{"formula": "monoclinic HfO2", "sg": "P21/c", "case": "Mg on Hf's site next to Zr on Hf's site, charge -1, spin 1/2, about C1 symmetry, nucleus: O with 3 Hf at 2.03 to 2.16 Å, 2.82 Å from the atom with the most spin", "xc": "PBEsol on HSE06 geometries", "remark": "this charge is never the stable one", "isotropic ¹⁷O hyperfine coupling a [MHz]": -4.20, "axial ¹⁷O hyperfine coupling b (A∥ = a + 2b) [MHz]": -9.64, "quadrupole coupling eQVzz/h of ¹⁷O [MHz]": -1.08, "net spin on the atom (in its Voronoi cell) [electrons]": 0.060}
{"formula": "m-ZrO2", "case": "Ga-vacancy pair (Ga_Zr–V_O), charge 0, spin 1/2, on the O site with 3 Zr at a mean 2.09 Å, about C1 symmetry, nucleus: O with 3 Zr at 2.06 to 2.17 Å, 4.58 Å from the atom with the most spin", "xc": "DD-PBE0 on HSE06 geometries", "remark": "this charge is never the stable one", "isotropic ¹⁷O hyperfine coupling a [MHz]": -11.5, "axial ¹⁷O hyperfine coupling b (A∥ = a + 2b) [MHz]": -4.94, "quadrupole coupling eQVzz/h of ¹⁷O [MHz]": 1.67, "net spin on the atom (in its Voronoi cell) [electrons]": 0.056}
{"formula": "theta-Al2O3", "sg": "#12", "case": "N-vacancy pair (N_O–V_Al), charge -3, spin 1/2, on the Al site with 4 O at a mean 1.77 Å and the O site with 3 Al at a mean 1.83 Å, about Cs symmetry, nucleus: O with 4 Al at 1.78 to 2.06 Å, 2.56 Å from the atom with the most spin", "xc": "r2SCAN on HSE06 geometries", "remark": "in a test radical the isotropic part was over 25% off the all-electron value", "isotropic ¹⁷O hyperfine coupling a [MHz]": -13.6, "axial ¹⁷O hyperfine coupling b (A∥ = a + 2b) [MHz]": -3.63}
{"formula": "HfZrO4", "sg": "#7", "case": "La-W pair (La_Zr–W_Hf), polar orthorhombic phase, Hf and Zr in alternate (001) planes, charge -3, spin 1, about C1 symmetry, nucleus: O with 2 Zr at 2.00 to 2.10 Å and 1 W at 2.07 Å, 2.07 Å from the atom with the most spin", "xc": "HSE06", "isotropic ¹⁷O hyperfine coupling a [MHz]": -3.72, "axial ¹⁷O hyperfine coupling b (A∥ = a + 2b) [MHz]": 2.74, "net spin on the atom (in its Voronoi cell) [electrons]": 0.073, "net s spin on the atom (in its PAW sphere) [electrons]": 0.001, "net p spin on the atom (in its PAW sphere) [electrons]": 0.024}
{"formula": "α-quartz SiO2", "case": "Ga-Cu pair (Ga_Si–Cu_i), charge -1, spin 1/2, about C1 symmetry, nucleus: O with 2 Si at 1.60 to 1.64 Å, 3.24 Å from the atom with the most spin", "xc": "PBEsol on HSE06 geometries", "remark": "this charge is never the stable one", "isotropic ¹⁷O hyperfine coupling a [MHz]": -23.2, "axial ¹⁷O hyperfine coupling b (A∥ = a + 2b) [MHz]": -4.44, "quadrupole coupling eQVzz/h of ¹⁷O [MHz]": -4.96, "net spin on the atom (in its Voronoi cell) [electrons]": 0.034}
{"formula": "zincite (ZnO)", "case": "Cu-Li pair (Cu_Zn–Li_Zn), charge 0, spin 1, about Cs symmetry, nucleus: O with 1 Cu at 1.92 Å and 3 Zn at 1.98 to 2.00 Å, 1.92 Å from the atom with the most spin", "xc": "HSE06", "isotropic ¹⁷O hyperfine coupling a [MHz]": -4.49, "axial ¹⁷O hyperfine coupling b (A∥ = a + 2b) [MHz]": 3.96, "quadrupole coupling eQVzz/h of ¹⁷O [MHz]": 1.03, "field-gradient asymmetry η": 0.21, "net spin on the atom (in its Voronoi cell) [electrons]": 0.090, "net s spin on the atom (in its PAW sphere) [electrons]": 0.002}
{"formula": "β-Ga2O3", "case": "Al-Fe pair (Al_Ga–Fe_Ga), charge 0, spin 5/2, on the Ga site with 6 O at a mean 2.00 Å and the Ga site with 6 O at a mean 2.00 Å, about C1 symmetry, nucleus: O with 2 Ga at 1.83 Å and 1 Fe at 1.96 Å, 1.96 Å from the atom with the most spin", "xc": "PBEsol on HSE06 geometries", "isotropic ¹⁷O hyperfine coupling a [MHz]": -16.8, "axial ¹⁷O hyperfine coupling b (A∥ = a + 2b) [MHz]": -1.49, "quadrupole coupling eQVzz/h of ¹⁷O [MHz]": 5.39, "net spin on the atom (in its Voronoi cell) [electrons]": 0.146}
{"formula": "alpha-quartz GeO2", "case": "Hf-vacancy pair (Hf_Ge–V_Ge), charge -1, spin 1/2, about C1 symmetry, nucleus: O with 1 Ge at 1.70 Å and 1 Hf at 2.02 Å, part of the defect, 3.42 Å from the atom with the most spin", "xc": "HSE06", "isotropic ¹⁷O hyperfine coupling a [MHz]": 0.03, "axial ¹⁷O hyperfine coupling b (A∥ = a + 2b) [MHz]": -0.21, "quadrupole coupling eQVzz/h of ¹⁷O [MHz]": -6.55, "field-gradient asymmetry η": 0.23, "net spin on the atom (in its Voronoi cell) [electrons]": 0.000}
{"formula": "anatase TiO2", "case": "Ni-for-Ti substitution (Ni_Ti), charge +2, spin 1, about C2 symmetry, nucleus: O with 3 Ti at 1.91 to 2.00 Å, 2.72 Å from the atom with the most spin, mean of 2 alike", "xc": "r2SCAN on HSE06 geometries", "remark": "a lower, rearranged state exists; in a test radical the isotropic part was over 25% off the all-electron value", "isotropic ¹⁷O hyperfine coupling a [MHz]": -4.96, "axial ¹⁷O hyperfine coupling b (A∥ = a + 2b) [MHz]": -3.94}
{"formula": "cubic Y2O3", "sg": "Ia-3", "case": "Ge on Y's site next to interstitial H, charge -1, spin 1/2, on the Y site with 6 O at a mean 2.28 Å, about C1 symmetry, nucleus: O with 1 H at 0.99 Å and 3 Y at 2.28 to 2.38 Å, 3.23 Å from the atom with the most spin", "xc": "PBEsol on HSE06 geometries", "remark": "this charge is never the stable one", "isotropic ¹⁷O hyperfine coupling a [MHz]": -35.8, "axial ¹⁷O hyperfine coupling b (A∥ = a + 2b) [MHz]": -5.46, "quadrupole coupling eQVzz/h of ¹⁷O [MHz]": -6.41, "net spin on the atom (in its Voronoi cell) [electrons]": 0.034}
{"formula": "HfSiO4", "sg": "I41/amd", "case": "F on O's site next to Y on Hf's site, charge +1, spin 1/2, about Cs symmetry, nucleus: O with 1 Si at 1.63 Å and 2 Hf at 2.13 to 2.25 Å, 2.72 Å from the atom with the most spin, mean of 2 alike", "xc": "HSE06", "isotropic ¹⁷O hyperfine coupling a [MHz]": -4.62, "axial ¹⁷O hyperfine coupling b (A∥ = a + 2b) [MHz]": -6.84, "quadrupole coupling eQVzz/h of ¹⁷O [MHz]": -2.49, "field-gradient asymmetry η": 0.77, "net spin on the atom (in its Voronoi cell) [electrons]": 0.037, "net s spin on the atom (in its PAW sphere) [electrons]": 0.001}
{"formula": "periclase (MgO)", "case": "Al-Ti pair (Al_Mg–Ti_Mg), charge +1, spin 1, about C2v symmetry, nucleus: O with 6 Mg at 2.10 Å, 4.71 Å from the atom with the most spin, mean of 2 alike", "xc": "PBEsol on HSE06 geometries", "isotropic ¹⁷O hyperfine coupling a [MHz]": -2.49, "axial ¹⁷O hyperfine coupling b (A∥ = a + 2b) [MHz]": -0.12, "quadrupole coupling eQVzz/h of ¹⁷O [MHz]": 0.12, "net spin on the atom (in its Voronoi cell) [electrons]": 0.002}
{"formula": "cubic In2O3", "case": "N-for-O substitution (N_O), charge +2, spin 1/2, about C1 symmetry, nucleus: O with 4 In at 2.16 to 2.23 Å, 2.71 Å from the atom with the most spin", "xc": "r2SCAN on HSE06 geometries", "remark": "in a test radical the isotropic part was over 25% off the all-electron value", "isotropic ¹⁷O hyperfine coupling a [MHz]": -16.7, "axial ¹⁷O hyperfine coupling b (A∥ = a + 2b) [MHz]": -8.80}
{"formula": "tetragonal SrTiO3", "sg": "#140", "case": "Al-H pair (Al_Ti–H_i), charge +1, spin 1/2, about C1 symmetry, nucleus: O with 2 Ti at 1.93 to 2.00 Å and 2 Sr at 2.65 to 2.66 Å, 2.8 Å from the atom with the most spin", "xc": "DD-PBE0 on HSE06 geometries", "remark": "some of the distortion may be the host's own", "isotropic ¹⁷O hyperfine coupling a [MHz]": -6.53, "axial ¹⁷O hyperfine coupling b (A∥ = a + 2b) [MHz]": -6.57, "quadrupole coupling eQVzz/h of ¹⁷O [MHz]": -1.24, "net spin on the atom (in its Voronoi cell) [electrons]": 0.039}
{"formula": "hexagonal La2O3", "case": "Sc-for-La substitution (Sc_La), charge +1, spin 1/2, about Cs symmetry, nucleus: O with 1 Sc at 2.01 Å and 3 La at 2.45 to 2.62 Å, 3.01 Å from the atom with the most spin, mean of 2 alike", "xc": "DD-PBE0 on HSE06 geometries", "isotropic ¹⁷O hyperfine coupling a [MHz]": -5.51, "axial ¹⁷O hyperfine coupling b (A∥ = a + 2b) [MHz]": -7.95, "quadrupole coupling eQVzz/h of ¹⁷O [MHz]": -1.23, "net spin on the atom (in its Voronoi cell) [electrons]": 0.045}